Within DD-r²SCANH, tin-site germanium (site 1 of 2) in BaSrSn2Se4 (barium strontium tin selenide) (P2/m, No. 10) (substituted fraction x = 1/8) is found to have a theoretical widest gap near the Fermi level of 1.846 eV and a theoretical gap between filled and empty levels of 1.846 eV.
Within vdW-DF3-opt1, Zn substituting for In in chalcopyrite AgInS2 (I-42d) (1 in 8) is found to have a theoretical widest gap near the Fermi level of 0.361 eV and a theoretical gap between filled and empty levels of 0.000 eV. Measurements on undoped AgInS2 (chalcopyrite, I-42d) find a band gap of 1.9 eV (298 K, low-temperature form).